Task: estimate the r2SCANh result for MgZn3Se4 (space group I-42m).
Answer: mean atomic volume 23.6 Å^3/atom